ordered Hf0.25Ti0.75RhSi (Pm)
functional: r2SCAN meta-GGA
enthalpy of formation: -1.0 eV/atom

ordered Mg2.5Zn0.5Cu2 (P4/mmm), (1 1 0) surface, 8.8 Å thick film
functional: DFT (PBEsol)
γ_surf: 1.0 J/m2

calcium iridium boride (CaIr2B2), (010) film, about 9 Å thick, with magnesium in place of the outermost calcium
functional: r2SCAN meta-GGA
electron work function: 5.0 eV

InAl2NAs2 (P3m1), (11-20) surface, 9.6 Å thick film
functional: r2SCAN+rVV10
E_vac − E_CBM: 4.5 eV

copper palladium oxide (Cu4PdO8) (F-43m)
functional: DFT (PBEsol)
total magnetic moment per atom: 0.3 Bohr magnetons per atom

titanium molybdenum silicide (Ti4Mo2Si5) (C2/c), Sb_Si defect (next to 4 Mo, 3 Si and 3 Ti), 1 in every 20 substituted
functional: DFT (PBEsol)
energy of substitution: 1.8 eV

ordered Hf0.5Ti0.5NiCuIn (P-4m2), neutral Ti_Hf defect, 32 atoms/cell
functional: OFR2
DOS near EF (about ±0.4 eV): 0.503 states/eV per atom

BaMnAs2O8 (C2/m), (1 0 0) surface, 4.0 Å thick film
functional: DFT (PBEsol)
remark: not the ground state
total magnetic moment per atom: 0.1 Bohr magnetons per atom